Calculated properties

wurtzite AlN, defect pair of a Mg dopant on an Al site and an Y dopant on an Al site, charge -1, atom: Y with 5 N at 2.12 to 2.90 Å, part of the defect; PBEsol ΔSCF on r2SCAN geometries (remark: such values missed their lab check, which had only other elements); Y 3d binding energy minus that of yttrium substituting for aluminum in charge state 0: -0.64 eV
α-GaN, defect pair of an As dopant on a N site and a Mn dopant on a Ga site, charge q = 0, electron spin 2, symmetry ≈ C_3v; r2SCAN on HSE06 geometries; net spin magnetization summed over all As sites: -0.15 electrons; net spin magnetization summed over all Ga sites: 0.10 electrons; net spin magnetization summed over all Mn sites: 3.79 electrons; net spin magnetization summed over all N sites: 0.26 electrons
Ru(0001), with a quarter layer of O in hcp hollows (2×2), recoil ejection of O from the surface, PKA: outermost O with 3 O–Ru bonds to the surface, direction: outward normal, cell: 1.01 nm², temperature: 0 K; RPBE on r2SCAN geometries (remark: the same calculation in r2SCAN missed its lab check on differences between elements' cohesive energies); rigid dissociation energy for loss of neutral O (no atoms relaxed): 5.53 eV
clean In2O3(111) (bixbyite, space group Ia-3), surface O atom (bonded to N of the adsorbate; 1.7 Å above the adsorbate-free surface's top heavy atom) beside reacted NF3 (split into NO (with O from the slab, on O) and 3 × F (on In)), at a coverage of 0.56/nm²; HSE06 ΔSCF on r2SCAN+rVV10 geometries (remark: its lab check passed, but had no case like this; other products may be lower; less sure, as electrons probably drifted into a level that the hole pulls down); O 1s core ionization energy (relative to the vacuum level of the surface with no adsorbate, calibrated using one experimental peak): 539.01 eV; XPS chemical shift of O 1s from the substrate component: 4.11 eV